Task: estimate the ωB97M-V//ωB97X-D3(BJ) result for the gas-phase dissociative electron attachment e⁻ + BH(NHMe)2 → B(NHMe)2 + H⁻ (remark: not checked against measurements).
Answer: thermochemical threshold energy at 0 K 3.89 eV

Q: What does CCSD(T)//ωB97X-D3(BJ) give for the gas-phase dissociative ionization e⁻ + Al(OAc)2 → Al(OAc) + OAc⁺ (rearranged) + 2 e⁻ (remark: not checked against measurements)?
A: The thermochemical threshold energy at 0 K is 11.57 eV.

Q: What does PBE0-D3(BJ)//ωB97X-D3(BJ) give for the gas-phase dissociative electron attachment e⁻ + TaCl(NH2) → Ta(NH2)⁻ + Cl (remark: not checked against measurements; a ground state's spin is unsure)?
A: The thermochemical threshold energy at 0 K is 4.72 eV.

Q: What does PBE0-D3(BJ)//ωB97X-D3(BJ) give for the gas-phase dissociative electron attachment e⁻ + SiCpF → SiF + Cp⁻ (remark: not checked against measurements)?
A: The thermochemical threshold energy at 0 K is 1.57 eV.

Q: What does CCSD(T)//ωB97X-D3(BJ) give for the gas-phase dissociative electron attachment e⁻ + AsH2(tBu) → AsH(tBu) + H⁻ (remark: not checked against measurements)?
A: The thermochemical threshold energy at 0 K is 2.39 eV.

Task: estimate the PBE0-D3(BJ)//ωB97X-D3(BJ) result for the GeClBr2⁻ + Br dissociation channel of electron attachment to an isolated GeClBr3 molecule (remark: not checked against measurements).
Answer: thermochemical threshold energy at 0 K -0.68 eV

Task: estimate the CCSD(T)//ωB97X-D3(BJ) result for the electron-induced heterolytic cleavage GeCl2(CO) → GeCl(CO)⁺ + Cl⁻ in the gas phase (remark: not checked against measurements).
Answer: thermochemical threshold energy at 0 K 7.50 eV

Q: What does PBE0-D3(BJ)//ωB97X-D3(BJ) give for the gas-phase dissociative electron attachment e⁻ + GeH2(NMe2)2 → GeH(NMe2)2 + H⁻ (remark: not checked against measurements)?
A: The thermochemical threshold energy at 0 K is 2.67 eV.

Task: estimate the B2GP-PLYP-D3(BJ)//ωB97X-D3(BJ) result for the gas-phase ion-pair formation e⁻ + InH2Et → InH2⁻ + C2H5⁺ + e⁻ (remark: not checked against measurements).
Answer: thermochemical threshold energy at 0 K 9.24 eV

Q: What does r2SCAN-D4//ωB97X-D3(BJ) give for the gas-phase dissociative electron attachment e⁻ + LaEtCl2 → LaEtCl + Cl⁻ (remark: not checked against measurements)?
A: The thermochemical threshold energy at 0 K is 1.75 eV.

Task: estimate the CCSD(T)//ωB97X-D3(BJ) result for the gas-phase dissociative electron attachment e⁻ + SiMeBr2 → SiBr2 + CH3⁻ (remark: not checked against measurements).
Answer: thermochemical threshold energy at 0 K 1.96 eV

Q: What does PBE0-D3(BJ)//ωB97X-D3(BJ) give for the gas-phase dissociative ionization e⁻ + AlPhCl2 → AlCl2⁺ + Ph + 2 e⁻ (remark: not checked against measurements)?
A: The thermochemical threshold energy at 0 K is 11.80 eV.

Q: What does B2GP-PLYP-D3(BJ)//ωB97X-D3(BJ) give for the gas-phase dissociative ionization e⁻ + TiCl3(NMe2) → TiCl2(NMe2)⁺ + Cl + 2 e⁻ (remark: not checked against measurements)?
A: The thermochemical threshold energy at 0 K is 11.66 eV.

Task: estimate the PBE0-D3(BJ)//ωB97X-D3(BJ) result for the gas-phase dissociative ionization e⁻ + SiHEt3 → SiEt3 + H⁺ + 2 e⁻ (remark: not checked against measurements).
Answer: thermochemical threshold energy at 0 K 17.42 eV

Q: What does ωB97M-V//ωB97X-D3(BJ) give for the dissociative (e,2e) reaction of gas-phase B(O)H leading to neutral BO and the H⁺ ion (remark: not checked against measurements)?
A: The thermochemical threshold energy at 0 K is 18.31 eV.

Task: estimate the CCSD(T)//ωB97X-D3(BJ) result for the gas-phase dissociative electron attachment e⁻ + LuH → Lu + H⁻ (remark: not checked against measurements; includes a large, rough spin-orbit shift; an atom's spin-orbit lowering may be too small).
Answer: thermochemical threshold energy at 0 K 2.44 eV

Q: What does CCSD(T)//ωB97X-D3(BJ) give for the gas-phase ion-pair formation e⁻ + ZnH(OMe) → Zn(OMe)⁺ + H⁻ + e⁻ (remark: not checked against measurements)?
A: The thermochemical threshold energy at 0 K is 11.08 eV.

Q: What does ωB97M-V//ωB97X-D3(BJ) give for the gas-phase electron-impact dissociative ionization e + NHBr → NH⁺ + Br + 2e (remark: not checked against measurements; a ground state's spin is unsure)?
A: The thermochemical threshold energy at 0 K is 15.53 eV.

Task: estimate the PBE0-D3(BJ)//ωB97X-D3(BJ) result for the gas-phase dissociative electron attachment e⁻ + Rh(CO)(NO) → Rh(CO) + NO⁻ (remark: not checked against measurements).
Answer: thermochemical threshold energy at 0 K 2.10 eV

Q: What does r2SCAN-D4//ωB97X-D3(BJ) give for the gas-phase dissociative electron attachment e⁻ + ReO(NH2) → ReO + NH2⁻ (remark: not checked against measurements; a ground state's spin is unsure; lacks the spin-orbit correction)?
A: The thermochemical threshold energy at 0 K is 3.78 eV.

Task: estimate the CCSD(T)//ωB97X-D3(BJ) result for the electron-induced heterolytic cleavage P(O)H → PH⁺ + O⁻ in the gas phase (remark: not checked against measurements).
Answer: thermochemical threshold energy at 0 K 14.53 eV

Task: estimate the PBE0-D3(BJ)//ωB97X-D3(BJ) result for the ScCl⁻ + O dissociation channel of electron attachment to an isolated ScOCl molecule (remark: not checked against measurements).
Answer: thermochemical threshold energy at 0 K 5.81 eV

Q: What does CCSD(T)//ωB97X-D3(BJ) give for the gas-phase DEA reaction SiF2Br + e⁻ → SiFBr + F⁻ (remark: not checked against measurements)?
A: The thermochemical threshold energy at 0 K is 1.25 eV.

Q: What does ωB97M-V//ωB97X-D3(BJ) give for the gas-phase dissociative electron attachment e⁻ + In(MeCp)Me → In(MeCp) + CH3⁻ (remark: not checked against measurements)?
A: The thermochemical threshold energy at 0 K is 0.20 eV.

Q: What does CCSD(T)//ωB97X-D3(BJ) give for the gas-phase electron-impact dissociative ionization e + MoO2H → MoO2⁺ + H + 2e (remark: not checked against measurements; some of this molecule's thresholds have a large triples correction)?
A: The thermochemical threshold energy at 0 K is 11.53 eV.

Q: What does r2SCAN-D4//ωB97X-D3(BJ) give for dissociative electron capture by gaseous SnF4(AsH3) to form atomic fluorine and SnF3(AsH3)⁻ (a loose cluster of fragments) (remark: not checked against measurements)?
A: The thermochemical threshold energy at 0 K is 0.73 eV.

Task: estimate the B2GP-PLYP-D3(BJ)//ωB97X-D3(BJ) result for the gas-phase ion-pair formation e⁻ + InMe(SH) → InMe⁺ + SH⁻ + e⁻ (remark: not checked against measurements).
Answer: thermochemical threshold energy at 0 K 6.93 eV

Task: estimate the CCSD(T)//ωB97X-D3(BJ) result for the electron-induced heterolytic cleavage SiH3Cl → SiH3⁺ + Cl⁻ in the gas phase (remark: not checked against measurements).
Answer: thermochemical threshold energy at 0 K 9.17 eV

Q: What does r2SCAN-D4//ωB97X-D3(BJ) give for the CH3⁻ + I dissociation channel of electron attachment to an isolated CH3I molecule (remark: not checked against measurements)?
A: The thermochemical threshold energy at 0 K is 2.35 eV.

Q: What does CCSD(T)//ωB97X-D3(BJ) give for the gas-phase dissociative electron attachment e⁻ + ZnMe(NEtMe) → Zn(NEtMe) + CH3⁻ (remark: not checked against measurements)?
A: The thermochemical threshold energy at 0 K is 3.29 eV.

Q: What does B2GP-PLYP-D3(BJ)//ωB97X-D3(BJ) give for the gas-phase dissociative electron attachment e⁻ + ZrF4(PMe3) → ZrF3(PMe3) + F⁻ (remark: not checked against measurements)?
A: The thermochemical threshold energy at 0 K is 3.34 eV.

Q: What does r2SCAN-D4//ωB97X-D3(BJ) give for the ionizing electron–GeH2(NH2)2 collision producing GeH2(NH2) + NH2⁺ + 2e in the gas phase (remark: not checked against measurements)?
A: The thermochemical threshold energy at 0 K is 14.40 eV.